Crystal; Symmetry; System; Functional; Result
Ba12Zr9Mo2O36; R-3m; -; HSE06; computed min. direct gap 3.72 eV
WFeSi(210) surface; Pnma; -; r2SCAN; WF 4.80 eV
SnAs2O7; P212121; -; r2SCAN; V/N 15.2 Å³/atom
K3BiTe3; P213; (110) surface; r2SCAN+rVV10; surface formation energy 0.31 J m⁻²
ScTa2C3(103) surface; Immm; slab: large; the study of adsorption in BEEF-vdW (on RPBE's structures); standard deviation of the hydrogen adsorption energy over the BEEF-vdW ensemble 0.11 eV
ZnTi4Se8I(0001) surface; R3m; -; r2SCAN+rVV10; surface formation energy 0.06 J m⁻²
Li16Zn8Al16Se39; P1; -; HSE06; computed electronic band gap 3.14 eV
CsHf10Te4; P4/mmm; -; r2SCAN+rVV10; V/N 27.6 Å³/atom